DFT results

Q: What does DFT (PBEsol) give for Fe10Ga5Si (Immm)?
A: The E$_{f}$ is -0.17 eV per atom.